Calculated properties

With r2SCAN+rVV10, we obtain for Y3AlSb4 (space group P3m1) a formation energy of -1.09 eV atom⁻¹. With r2SCAN+rVV10, we obtain for Al2SnAs2 (space group Amm2) a formation energy of -0.44 eV atom⁻¹. With r2SCAN+rVV10, we obtain for NiMnS2 (space group P63/mmc) a formation energy of -0.79 eV atom⁻¹. With r²SCAN, we obtain for Fe3Ru3Ag (space group Pmm2, no. 25) a formation energy of 0.08 eV atom⁻¹.